First-principles data

Calculations on KSi5Yb3 in Cmcm with r2SCAN+rVV10 yield a density of 5.79 g/cm³, an energy above competing phases of 53 meV/atom, a cohesive energy of 4.05 eV/atom and a states at Fermi level of 0.58 per eV per atom.
Calculations on cubic CoLaO3 with r2SCAN+U yield a density of 7.48 g/cm³ and an energy above competing phases of 42 meV/atom. Experimentally, CoLaO3 (R-3c) has a density of 7280 kg/m³ (298 K, from lattice constants).
With r2SCAN+rVV10, we obtain for Ga2SbP in I-42d a density of 5.09 g/cm³, an energy above competing phases of 34 meV/atom and a cohesive energy of 3.43 eV/atom.
With r²SCAN, we obtain for Ba2CuHgO4 in P4/mmm a density of 6.88 g/cm³, an energy above competing phases of -6 meV/atom and a cohesive energy of 4.30 eV/atom.
With r2SCAN+rVV10, we obtain for AsPb2Pd2 in Cmc2_1 a density of 10.79 g/cm³, a cohesive energy of 3.92 eV/atom and a states at Fermi level of 0.31 per eV per atom.
With r²SCAN, we obtain for AcPPt in P6_3/mmc a density of 11.00 g/cm³, an energy above competing phases of -81 meV/atom, a cohesive energy of 5.68 eV/atom and a states at Fermi level of 0.21 per eV per atom.
Calculations on Au3BaInSc4 in P4/nmm with r²SCAN yield a density of 7.73 g/cm³, an energy above competing phases of 45 meV/atom, a cohesive energy of 4.13 eV/atom and a states at Fermi level of 0.59 per eV per atom.
With r2SCAN+rVV10, we obtain for CsAcTe2 in R-3m a density of 5.59 g/cm³, an energy above competing phases of -110 meV/atom and a cohesive energy of 4.17 eV/atom.
With r2SCAN+rVV10, we obtain for Cs2Se3Sn2 in I2_13 a density of 3.95 g/cm³, an energy above competing phases of 103 meV/atom and a cohesive energy of 3.24 eV/atom.
With r²SCAN, we obtain for Ir2Si2Zr in P4/nmm a density of 11.24 g/cm³, a cohesive energy of 6.86 eV/atom and a states at Fermi level of 0.546 per eV per atom.
With r²SCAN, we obtain for CaPd6Sn in Fm-3m a density of 10.10 g/cm³, a cohesive energy of 4.27 eV/atom and a states at Fermi level of 0.598 per eV per atom.
Calculations on Au3K3Sb2 in R-3m with r2SCAN+rVV10 yield a density of 6.71 g/cm³, an energy above competing phases of -31 meV/atom and a cohesive energy of 2.98 eV/atom.
With r2SCAN+U, we obtain for BiCoO3 in Pnma a density of 8.90 g/cm³ and an energy above competing phases of 101 meV/atom.
With r²SCAN, we obtain for AlF4Tl in P4/mmm a density of 6.08 g/cm³, an energy above competing phases of 7 meV/atom and a cohesive energy of 4.79 eV/atom. Experimentally, it has a density of 6.09 g/cm³ (tetragonal).
With r²SCAN, we obtain for CuPbTm in F-43m a density of 10.89 g/cm³, an energy above competing phases of -101 meV/atom and a states at Fermi level of 0.13 per eV per atom.
Calculations on O2SrZn in Pnma with r²SCAN yield a density of 5.59 g/cm³, an energy above competing phases of -13 meV/atom and a cohesive energy of 4.56 eV/atom.